First-principles data

Task: estimate the PBE result for HfWZr$_2$Si$_4$ (space group Pm, monoclinic).
Answer: mean bond length between the Zr site and its 7 nearest neighbours 2.742 Å